{"compound": "orthorhombic HfPt2Zn", "space_group": "Pmmn, no. 59", "system": "(001) face, slab: large", "method": "RPBE", "DFT (RPBE) adsorption energy for C* [eV]": 3.06, "DFT (RPBE) adsorption energy for O* [eV]": -0.39, "RPBE adsorption energy difference E_ads(C) − E_ads(O) [eV]": 3.45}
{"compound": "PdGaSn", "space_group": "F-43m", "system": "(111) surface, slab: large", "method": "RPBE", "DFT (RPBE) adsorption energy for C* [eV]": 4.27, "CH3 adsorption energy using the revised PBE functional of Hammer, Hansen and Nørskov [eV]": 0.61, "E_ads(C) − E_ads(CH3) (RPBE) [eV]": 3.66}
{"compound": "orthorhombic CrP2", "space_group": "Cmc21, no. 36", "system": "(010) face, slab: large", "method": "RPBE", "DFT (RPBE) adsorption energy for C* [eV]": 3.00, "DFT (RPBE) adsorption energy for O* [eV]": 0.40, "RPBE adsorption energy difference E_ads(C) − E_ads(O) [eV]": 2.60}
{"compound": "RuBe5", "space_group": "F-43m", "system": "(111) surface", "method": "RPBE", "DFT (RPBE) adsorption energy for C* [eV]": 1.82}
{"compound": "NiPt2Sn6", "space_group": "P-3m1", "system": "(0001) surface", "method": "RPBE", "DFT (RPBE) adsorption energy for C* [eV]": 4.51, "CH3 adsorption energy using the revised PBE functional of Hammer, Hansen and Nørskov [eV]": 0.85, "E_ads(C) − E_ads(CH3) (RPBE) [eV]": 3.66}
{"compound": "monoclinic Fe2Ga5Al", "space_group": "C2/m, no. 12", "method": "RPBE", "DFT (RPBE) adsorption energy for C* [eV]": 1.74}
{"compound": "monoclinic La3Pd4Zn7", "space_group": "C2/m, no. 12", "system": "(001) face", "method": "RPBE", "DFT (RPBE) adsorption energy for C* [eV]": 2.94}
{"compound": "tetragonal LaNiSb2", "space_group": "P4/nmm, no. 129", "system": "(101) face", "method": "RPBE", "DFT (RPBE) adsorption energy for C* [eV]": 2.99, "DFT (RPBE) adsorption energy for O* [eV]": -1.12, "RPBE adsorption energy difference E_ads(C) − E_ads(O) [eV]": 4.11}
{"compound": "orthorhombic Ir2GaAs", "space_group": "Pmn21, no. 31", "system": "(101) face", "method": "RPBE", "DFT (RPBE) adsorption energy for C* [eV]": 2.58}
{"compound": "hexagonal LaIrIn", "space_group": "P-62m, no. 189", "system": "(11-21) face", "method": "RPBE", "DFT (RPBE) adsorption energy for C* [eV]": 2.68}
{"compound": "hexagonal NbNi3", "space_group": "P63/mmc, no. 194", "method": "RPBE", "remark": "+2.11 eV on another face", "DFT (RPBE) adsorption energy for C* [eV]": 2.45}
{"compound": "cubic Mg4Ir7As6", "space_group": "Im-3m, no. 229", "method": "RPBE", "DFT (RPBE) adsorption energy for C* [eV]": 2.65}
{"compound": "orthorhombic Mg5N3", "space_group": "Cmcm, no. 63", "system": "(010) face", "method": "RPBE", "DFT (RPBE) adsorption energy for C* [eV]": 2.87}
{"compound": "Ba8SnO6", "space_group": "I4/mmm", "system": "(001) surface", "method": "RPBE", "DFT (RPBE) adsorption energy for C* [eV]": 3.37}
{"compound": "Pd6Hg2B", "space_group": "Fm-3m", "system": "(111) surface, slab: large", "method": "RPBE", "DFT (RPBE) adsorption energy for C* [eV]": 3.51, "CH3 adsorption energy using the revised PBE functional of Hammer, Hansen and Nørskov [eV]": 1.06, "E_ads(C) − E_ads(CH3) (RPBE) [eV]": 2.45}
{"compound": "ThNbGe", "space_group": "P4/nmm", "system": "(001) surface", "method": "RPBE", "DFT (RPBE) adsorption energy for C* [eV]": 2.03}
{"compound": "rhombohedral PdSnTe", "space_group": "R3, no. 146", "system": "(10-11) face, slab: large", "method": "RPBE", "DFT (RPBE) adsorption energy for C* [eV]": 4.03, "CH3 adsorption energy using the revised PBE functional of Hammer, Hansen and Nørskov [eV]": 0.58, "E_ads(C) − E_ads(CH3) (RPBE) [eV]": 3.45}
{"compound": "orthorhombic Ca6NiCu5As6", "space_group": "Amm2, no. 38", "system": "(231) face", "method": "RPBE", "DFT (RPBE) adsorption energy for C* [eV]": 2.20}
{"compound": "orthorhombic ThCoC2", "space_group": "Amm2, no. 38", "system": "(111) face", "method": "RPBE", "DFT (RPBE) adsorption energy for C* [eV]": 2.26, "CH3 adsorption energy using the revised PBE functional of Hammer, Hansen and Nørskov [eV]": -0.13, "E_ads(C) − E_ads(CH3) (RPBE) [eV]": 2.39}
{"compound": "HfCoP", "space_group": "Pnma", "system": "(210) surface, slab: large", "method": "RPBE", "DFT (RPBE) adsorption energy for C* [eV]": 2.25, "DFT (RPBE) adsorption energy for O* [eV]": -0.62, "RPBE adsorption energy difference E_ads(C) − E_ads(O) [eV]": 2.87}
{"compound": "Er3Ni13B2", "space_group": "P6/mmm", "system": "(0001) surface", "method": "RPBE", "DFT (RPBE) adsorption energy for C* [eV]": 2.03}
{"compound": "Ta3Pt3WSe6S8", "space_group": "P-3", "system": "(0001) surface", "method": "RPBE", "DFT (RPBE) adsorption energy for C* [eV]": 4.64, "CH3 adsorption energy using the revised PBE functional of Hammer, Hansen and Nørskov [eV]": 0.84, "E_ads(C) − E_ads(CH3) (RPBE) [eV]": 3.80}
{"compound": "Li3IrPd4Cd4In4", "space_group": "Fm-3m", "system": "(110) surface", "method": "RPBE", "DFT (RPBE) adsorption energy for C* [eV]": 2.76}
{"compound": "tetragonal Nb4O5", "space_group": "P42/nmc, no. 137", "system": "(201) face", "method": "RPBE", "DFT (RPBE) adsorption energy for C* [eV]": 0.23}